First-principles data

Q: What does PET-OMat-S (machine-learned potential) give for YMoN3 in Ama2 (remark: without LO-TO splitting)?
A: The ω_max(Γ) is 893 cm⁻¹.